Simulation summary

The (11-20) facet of gallium mononitride (GaN) (R-3m, no. 166) (4.7 Å film) was studied in LDA (remark: doubtful: it includes the strain energy of another functional's geometry), where its surface energy equals 1.57 J/m².
the PtNiGe (1 0 0) surface (I-4m2, no. 119) (7.7 Å film) was studied in MACE-MPA-0 (machine-learned potential) (remark: doubtful), where its surface energy equals 1.17 J/m².
Within PBEsol, the K2Au3 (1 0 0) surface (Immm, no. 71) (4.8 Å film) is found to have a surface energy of 0.49 J/m².
The (1 0 0) facet of gallium(III) phosphate (GaPO4) (I-4, no. 82) (4.9 Å film) was studied in r2SCAN (remark: doubtful: it includes the strain energy of another functional's geometry), where its surface energy equals 1.01 J/m².
The (0 1 0) facet of divanadium pentoxide (V2O5) (Pmmn, no. 59) (17.4 Å film) was studied in LDA, where its surface energy equals 0.87 J/m².
the wurtzite indium monoarsenide (10-10) surface (14.9 Å film) was studied in PBEsol, where its surface energy equals 0.47 J/m². In the lab, InAs (F-43m) shows a surface energy of 0.43 J/m² (single crystal, (110) face, indentation).
the TiCu2 (0 0 1) surface (Cmcm, no. 63) (8.7 Å film) was studied in PBEsol, where its surface energy equals 1.84 J/m².
The (100) surface of HfCoNiSi2 (I-4m2) (7.4 Å film) was studied in PET-OMat-S (machine-learned potential), where its surface energy equals 2.18 J/m².
Within PW91, the (110) surface of Ni2GeSi (Pmm2) (9.0 Å film) (remark: doubtful: it includes the strain energy of another functional's geometry) is found to have a surface energy of 0.65 J/m².
The (11-20) surface of PdPtF6 (R-3) (7.9 Å film) was studied in r2SCAN (remark: doubtful: it includes the strain energy of another functional's geometry), where its surface energy equals 0.63 J/m².
the Ga3Al2Sb5 (11-20) surface (R3m, no. 160) (6.6 Å film) was studied in SevenNet-0 (machine-learned potential), where its surface energy equals 0.39 J/m².
Within PBEsol, the IrPtGeSi (0 1 0) surface (P21/m, no. 11) (3.6 Å film) is found to have a surface energy of 1.40 J/m².